First-principles data

r²SCAN+rVV10 run on TlGeF7 (P2/m) finished: E_f = -2.3 eV atom⁻¹
DFT (r2SCAN) run on Ti2AgN (titanium silver nitride) (P63/mmc) finished: E_f = -1.0 eV atom⁻¹
DFT (r2SCAN) run on HfZn intermetallic (Pm-3m) finished: E_f = -0.2 eV atom⁻¹
DFT (r2SCAN) run on MgZr intermetallic (Pm-3m) finished: E_f = 0.1 eV atom⁻¹
DFT (r2SCAN) run on K3Mg2F7 (potassium magnesium fluoride) (I4/mmm) finished: E_f = -3.5 eV atom⁻¹
DFT (r2SCAN) run on In2Ti4N3 (indium titanium nitride) (P-3m1) finished: E_f = -1.4 eV atom⁻¹
DFT (r2SCAN) run on NaLiB4O7 (lithium sodium tetraborate) (Fdd2) finished: E_f = -2.6 eV atom⁻¹
DFT (r2SCAN) run on SrNi2Si2 (strontium nickel silicide) (I4/mmm) finished: E_f = -0.6 eV atom⁻¹
DFT (r2SCAN) run on YCo3 intermetallic (C2/m) finished: E_f = -0.1 eV atom⁻¹
DFT (LDA) run on LaNiGe3 (lanthanum nickel germanide) (I4mm) finished: E_f = -0.7 eV atom⁻¹
DFT (r2SCAN) run on LiCuSe (P4/nmm) finished: E_f = -0.8 eV atom⁻¹
DFT (r2SCAN) run on Li3(SO4)Br (P63mc) finished: E_f = -2.0 eV atom⁻¹
DFT (LDA) run on PrRu2P2 (praseodymium ruthenium phosphide) (I4/mmm) finished: E_f = -1.1 eV atom⁻¹
r²SCAN+rVV10 run on La2NiI (P63/mmc), no spin finished: E_f = -0.8 eV atom⁻¹
DFT (r2SCAN) run on Ba4Zn2SiSb3 (Cm) finished: E_f = -0.9 eV atom⁻¹
r²SCAN+rVV10 run on sulvanite Cu3NbSe4 (P-43m) finished: E_f = -0.6 eV atom⁻¹